With r2SCAN, we obtain for fcc Mo (remark: doubtful: it includes the strain energy of another functional's geometry) an E − E_bcc of 495.7 meV/atom.